Calculated properties

1. amorphous In-Zn oxide (In:Zn = 2:1), O atom (bonded to 4 In; to 3 In and 1 Zn without the defect; 3.45 Å from the defect) at an O vacancy holding one H (charge -1; as H on metal; the missing O was bonded to 2 In and 1 Zn; nearest metals In at 1.4 Å, In at 2.0 Å, Zn at 3.1 Å, Zn at 3.2 Å and In at 3.7 Å): r²SCAN (remark: not checked against measurements; a learned potential made the glass; metals trap two of the electrons, and in HSE06 such forms are almost never as stable as charge +1; includes a lasting rearrangement of the glass; without the cell's charged background, about 0.2 eV higher per unit of positive charge; with the core hole its sign may differ) initial-state O 1s binding-energy shift (relative to its element's mean in the defect-free film) -0.17 eV, initial-state O 1s binding-energy shift (relative to the same atom without the defect) -0.02 eV
2. gaseous Zr(OMe)3(OSiMe3), name: trimethoxo(trimethylsiloxo)zirconium: ωB97M-V without VV10//ωB97X-D3(BJ) (remark: not checked against measurements) mean static electronic polarizability 23.9 Å³
3. one H atom captured in an O vacancy in a-GaSnZnO_x (Ga:Sn:Zn = 1:2:4), site mean: HSE06 (relaxed in HSE06) (remark: a learned potential made the glass; not checked against measurements; leaves out levels buried in the valence band, so may be too shallow; some of its traps are shallow in r2SCAN, and may ionise in a larger cell) filled Kohn-Sham defect level relative to the conduction band minimum (charge -1) -1.22 eV
4. HfSiO$_4$/Si(001), O atom (bonded to 1 Si at 1.69 Å and 2 Hf at 2.13 to 2.19 Å; 5.4 Å from the defect's centre; 3.1 Å into the amorphous HfSiO4 from the interface) at an O vacancy (charge 0; 2.8 Å into the amorphous HfSiO4 from the interface) in a stack: HSE06 ΔSCF (remark: atoms' shifts narrowly missed their lab check; one small model of the interface; includes a wider rearrangement of the stack; atoms move off their sites) core-level O 1s binding-energy shift (relative to the mean line inside the amorphous HfSiO4 without the defect) 0.50 eV
5. isolated W adatom on Mo(110) whose top layer contains Ge at a fraction of 1/4: RPBE (remark: not checked against measurements; the added element's arrangement is assumed) hopping diffusion barrier in the easiest direction 1.001 eV
6. coherent epitaxial Si$_{0.5}$Ge$_{0.5}$ film on Si(001), Si atom (bonded to 2 Si at 2.36 to 2.49 Å and 1 Ge at 2.40 Å; 2.0 Å from the defect's centre; 2.1 Å into the Si0.5Ge0.5 from the interface) at a Ge vacancy (charge 0; 3.5 Å into the Si0.5Ge0.5 from the interface) in a stack: PBEsol ΔSCF on HSE06 geometries (remark: atoms' shifts narrowly missed their lab check; one small model of the interface; the frozen core made Si's shifts 12% too large in test molecules) core-level Si 2p binding-energy shift (relative to the same atom without the defect) -0.05 eV, initial-state part of the Si 2p shift (relative to the same atom without the defect) 0.34 eV, final-state (screening) part of the Si 2p shift (relative to the same atom without the defect) -0.39 eV
7. O vacancy with extra NH, near the a-HfO$_2$/a-In$_2$O$_3$ interface, 5.4 Å into the a-HfO$_2$ from interface 1: r²SCAN (remark: one site in one model; a metastable level in HSE06; the passivant doesn't stay bonded at the defect; the defect moves or rebonds away from this site; a nearby site is lower; a lower state of another sort isn't counted; includes a wider rearrangement of the stack; its depth differs with its charge; the same calculation in HSE06 missed its lab check) transition level above valence band of amorphous In2O3 (+3/+2) 0.56 eV
8. tetragonal BaTiO$_3$, substitutional Pd impurity at the Ba site: DD-RSH-CAM (remark: the perfect host is probably unstable at 0 K) zero phonon line (electron capture at charge +1) 2.96 eV, relaxation energy (electron capture at charge +1) 1.13 eV, mean phonon energy (electron capture at charge +1) 70 meV, lower bound on the Huang Rhys factor (electron capture at charge +1) 16.1, classical barrier to nonradiative capture (electron capture at charge +1) 0.74 eV, emission peak if radiative (electron capture at charge +1) 1.83 eV